DFT results

At the HSE06 hybrid DFT level, the (Au(Si) + Cr(i)) complex in Si-I (charge +1, spin 1, about C3v symmetry, nucleus: Si with 4 Si at 2.34 to 2.41 Å and 1 Cr at 2.50 Å, 2.5 Å from the atom with the most spin, mean of 3 alike) (remark: may be spin-contaminated; the isotropic part lacks core polarization) shows an isotropic ²⁹Si hyperfine coupling a of 20.9 MHz and an axial ²⁹Si hyperfine coupling b (A∥ = a + 2b) of 2.58 MHz.
According to PBEsol on HSE06 geometries, the (Si(C) + Si(C)) complex in 4H-SiC (4H polytype, charge +1, spin 1/2, on the hexagonal site of C and the hexagonal site of C, about Cs symmetry, nucleus: Si with 4 C at 1.86 to 1.89 Å, 3.75 Å from the atom with the most spin, mean of 2 alike) (remark: the isotropic part lacks core polarization) has an isotropic ²⁹Si hyperfine coupling a of -3.06 MHz and an axial ²⁹Si hyperfine coupling b (A∥ = a + 2b) of -0.68 MHz.